First-principles data

At the r2SCAN meta-GGA level, the nitrogen–oxygen complex (NP–OP) in zinc blende indium phosphide (charge +1, atom: In with 1 N at 2.19 Å and 2 P at 2.54 Å, 2.2 Å from the defect) shows a ground-state Bader charge of In of 0.98 e and a Δq_Bader(In) relative to the pristine bulk of 0.16 e. According to r2SCAN meta-GGA, an additional indium atom in the amorphous Zn2SiO4 matrix (charge: +3, configurational average over supercells) (remark: a learned potential made the glass) has a Bader atomic charge of In at the TS of the hop of 1.99 e, a total spin moment at the transition state (TS) of the hop of 0.0 Bohr magnetons, a nearest-neighbour distance of In at the migration saddle point of 2.00 Å and a strain energy of the amorphous host at the migration saddle point of 7.42 eV.